First-principles data

[r2SCAN meta-GGA] Ra2YRuO6 (Fm-3m): net magnetic moment μ = 0.00 μ_B/atom
[r2SCAN meta-GGA] CoPt2 (Cmcm): net magnetic moment μ = 0.93 μ_B/atom
[r2SCAN meta-GGA] TiV5Ru6 (Immm): net magnetic moment μ = 0.32 μ_B/atom
[r2SCAN meta-GGA] Pb2HgNpO8 (Cmmm): net magnetic moment μ = 0.00 μ_B/atom